First-principles data

rhombohedral indium telluride In3Te2 (11-20) surface (R-3m), 8.6 Å film
functional: r²SCAN
WF: 4.30 eV

monoclinic ordered GaP0.8Sb0.2 (010) surface (Cm), 7.9 Å film
functional: r²SCAN
electron affinity χ: 4.03 eV

tetragonal ordered Ru2ZnSn0.5Ge0.5 (P4/mmm), neutral antisite Zn on the Ge sublattice, 32-atom cell, from the pure elements
functional: PBEsol
formation energy: 1.23 eV

orthorhombic yttrium zinc germanide YZn2Ge2 (001) surface (Cmcm), 4.0 Å film
functional: HISS
computed energy gap: 0.00 eV

trigonal ordered Mg0.5Cd0.5S0.75Te0.25 (P3m1)
functional: HSE06
unit cell dimension a: 4.220 Å
c-axis length: 13.68 Å
calculated density: 3.913 g/cm^3
average nearest-neighbor distance: 2.541 Å
separation of the closest pair of atoms: 2.449 Å

RuAsTe (P21/c)
functional: r²SCAN
unit cell dimension a: 6.395 Å
b lattice parameter: 6.328 Å
c-axis length: 6.439 Å
calculated density: 8.432 g/cm^3
average nearest-neighbor distance: 2.507 Å
conventional unit-cell parameter β: 113.4 deg
expt.: density 8.58 g/cm³ (arsenopyrite type, 298 K, X-ray density)

lakargiite (ZrCaO3)
functional: HSE06
computed maximum gap around the Fermi energy: 5.676 eV
computed ε(lowest unoccupied) − ε(highest occupied): 5.676 eV

monoclinic lithium cobalt tin sulfide Li2CoSnS4 (Pc), Sb atom occupying a Co lattice site, 1 in 4
functional: r²SCAN
substitution energy E_sub: 2.15 eV

orthorhombic nickel vanadium oxide NiVO4 (Imma)
functional: optPBE-vdW
remark: doubtful: the moment doesn't fit the electron count, so bands are partly filled on this k-mesh
maximum spin magnetic moment on a single atom: 0.702 Bohr magnetons

tetragonal intermetallic TaNbIn (I4mm), neutral In vacancy, 27-atom cell, from the pure elements
functional: PET-OMAD-S (machine-learned potential)
formation energy: 3.02 eV

monoclinic SnAgAsTe3 (P21/m)
functional: HSE06
computed maximum gap around the Fermi energy: 0.791 eV
computed ε(lowest unoccupied) − ε(highest occupied): 0.791 eV

beta-SrGeP2O8, Si atom occupying a P lattice site, 1 in 8
functional: HLE16
total spin magnetic moment of the cell: 0.999 Bohr magnetons
maximum spin magnetic moment on a single atom: 0.719 Bohr magnetons

CaP3 (C2/m), (100) surface, 7.9 Å film
functional: LDA
remark: doubtful: it includes the strain energy of another functional's geometry
specific surface energy: 1.28 J/m²

monoclinic CdSiPAs (010) surface (Cc), 12.2 Å film
functional: r²SCAN
electron affinity χ: 4.31 eV

CdI2-type SiS2, Zn atom occupying a Si lattice site, 1 in 9
functional: HSE06+D3(BJ)
computed maximum gap around the Fermi energy: 1.643 eV
computed ε(lowest unoccupied) − ε(highest occupied): 0.000 eV

manganese nitride Mn3N2, film, in (101) orientation,, about 11 Å thick
functional: HSE06
remark: not the ground state
total magnetic moment per atom: 1.91 μ_B/atom

rhombohedral ordered HfGa0.5Al1.5 (R-3m), neutral antisite Hf on the Ga sublattice, 24-atom cell
functional: PBEsol
DOS near E_F (about ±0.4 eV): 0.487 states/eV per atom

monoclinic intermetallic Rh2Pt5 (001) surface (C2/m), 6.1 Å film
functional: r²SCAN
DOS near E_F (about ±0.2 eV): 1.701 states/eV per atom

trigonal TiP2O6F2 (P-3), free-standing 2D crystal, 1 layer
functional: r2SCAN+D3(BJ)
electron affinity χ: 5.10 eV

cubic intermetallic MgAu2Sn (Fm-3m)
functional: HSE06
remark: doubtful: it includes the strain energy of another functional's geometry
formation energy: -0.29 eV per atom

monoclinic MoLi2OF5 (Cm), neutral antisite Mo on the Li sublattice, 27-atom cell
functional: CAM-B3LYP
remark: doubtful: differences from other cells or methods may come from unequal k-meshes, smearings or other settings
maximum spin magnetic moment on a single atom: 1.773 Bohr magnetons

orthorhombic ordered Sc0.4In0.2Al0.4N (Imm2)
functional: PBEsol
electron effective mass m*: 0.41 m₀

Pt2GeSi (Pmc21)
functional: HISS
computed energy gap: 0.00 eV

Zr2N2O (I4/mmm), neutral N interstitial, 25-atom cell, from the pure elements
functional: MACE-MPA-0 (machine-learned potential)
formation energy: 2.16 eV

NiAs-type MgSe (P63/mmc)
functional: r²SCAN
computed maximum gap around the Fermi energy: 3.130 eV
computed ε(lowest unoccupied) − ε(highest occupied): 3.130 eV
expt.: MgSe (zinc blende, F-43m): band gap 4.05 eV (300 K)

orthorhombic ordered SnSi1.5Ge0.5C2 (Imm2)
functional: LDA
computed energy gap: 0.00 eV

cubic intermetallic LaYRuPd (110) surface (F-43m), 7.4 Å film
functional: HSE06
WF: 3.27 eV

trigonal cesium rubidium mercury fluoride CsRbHgF6 (P3m1), neutral F vacancy (3-fold site), 27-atom cell, from the pure elements
functional: HSE06
remark: doubtful: it includes the strain energy of another functional's geometry
formation energy: -1.27 eV

hexagonal intermetallic CaAgBi (10-10) surface (P63mc), 4.2 Å film
functional: LDA
computed energy gap: 0.56 eV

tetragonal Al2SiS (110) surface (I-42d), 11.7 Å film
functional: r²SCAN
specific surface energy: 0.83 J/m²

Ni3In (P63/mmc)
functional: OFR2
DOS near E_F (about ±0.4 eV): 1.054 states/eV per atom
spin polarization P close to the Fermi level: -25.03 %
maximum spin magnetic moment on a single atom: 0.210 Bohr magnetons

rhombohedral ordered Mg0.8Cd0.2Te (11-20) surface (R3m), 4.6 Å film
functional: r²SCAN
VBM depth below vacuum: 6.09 eV